Calculated properties

Task: estimate the r²SCAN+rVV10+SOC result for Cu3AsS4 in P-43m (remark: doubtful: the average over energy may be far from the value at the Fermi level itself, and can even change the other way).
Answer: density of states within about 0.4 eV of the Fermi level 0.334 states/eV per atom

Task: estimate the HSE06+D3(BJ) result for TaS2 in R-3m.
Answer: density of states within about 0.4 eV of the Fermi level 0.370 states/eV per atom

Q: What does vdW-DF-C09 give for Pt substituting for Ag in Ag2Cu3Al8 in Cmmm (1 in 4)?
A: The density of states within about 0.4 eV of the Fermi level is 0.263 states/eV per atom.

Q: What does DFT-HSE06 give for VCr4Al in F-43m, cubic?
A: The density of states within about 0.4 eV of the Fermi level is 0.339 states/eV per atom.

Task: estimate the WC result for Hf2MoRu in P4/mmm, tetragonal.
Answer: density of states within about 0.4 eV of the Fermi level 0.880 states/eV per atom

Task: estimate the HISS result for a substitutional Si impurity at the Al site (Si_Al) in Sr3Al2SnO9 in P-3m1, trigonal (16.7% Si-doped) (remark: doubtful: the average over energy may be far from the value at the Fermi level itself, and can even change the other way).
Answer: density of states within about 0.4 eV of the Fermi level 0.364 states/eV per atom

Task: estimate the DFT-r2SCAN result for a substitutional Al impurity at the Sn site (Al_Sn) in Pd8AuSn2 in P-1, triclinic (substituted fraction x = 1/6).
Answer: density of states within about 0.4 eV of the Fermi level 0.436 states/eV per atom

Task: estimate the DFT-PBEsol result for a neutral Ge-on-Sn antisite (Ge_Sn) (site 1 of 3) in Ba2Au3Sn4Ge in P-4m2, tetragonal (30-atom simulation cell).
Answer: density of states within about 0.4 eV of the Fermi level 0.371 states/eV per atom